{"formula": "bare Mo(110)", "case": "band of the Si-H stretch of SiH bonded to four Mo (one mode per cell) at the reacting site after the step SiH3* → SiH2* + H* (earlier: SiH4 dissociates at its bond to H), 1.1 nm² cell", "xc": "DFT-PBEsol", "remark": "not checked against measurements; the product may have lower forms", "IIR per cell (E ⊥ surface) [km/mol]": 28}
{"formula": "a-InGaZnO4 (6.9 OH/nm²)", "case": "band of the rock of CH3 bonded to Al (the higher in wavenumber of 2 such; 2 modes per cell) at the reacting site before the step O-H* + O-AlMe2* → (O)2AlMe* + CH4 (earlier: AlMe3 monomer binds at O-H and loses Me as CH4), supercell cross-section 1.2 nm²", "xc": "DFT-PBEsol", "remark": "not checked against measurements; one small patch, and a learned potential made the glass", "IIR per cell (E ⊥ surface) [km/mol]": 28}